a-SnO2-In2O3-HfO2 (molar ratio 61.6:16.3:22.1) by r2SCAN with HSE06's shift (remark: a learned potential made the glass) -> calculated optical band gap Eg from the Tauc plot 2.757 eV, n (λ = 633 nm) 2.070